crystal  system  theory  remark  total energy minus that of the AbbA BaC structure [meV per unit cell]
an antiparallel bilayer of CdI2-type ZnCl2 on GaS in AbbA CbA stacking  sites lettered from the bottom, anions in capitals, strained to a common lattice  HSE06-D3(BJ) on r2SCAN+rVV10 geometries  not checked against measurements; sensitive to the layer spacing, which this method didn't relax  -0.77